DFT results

Q: What does r2SCAN give for KAl2NbO6 (space group R3)?
A: The conduction-band effective mass is 2.04 m₀.

Q: What does AK13 give for tetragonal LiCd2AlS4 (space group I-42m)?
A: The conduction-band effective mass is 0.40 m₀.

Task: estimate the HSE06 result for orthorhombic In4BAs5 (space group Imm2).
Answer: conduction-band effective mass 0.04 m₀

Q: What does PBEsol give for CsRbGe2F6 (space group Pm) (remark: doubtful)?
A: The conduction-band effective mass is 2.39 m₀.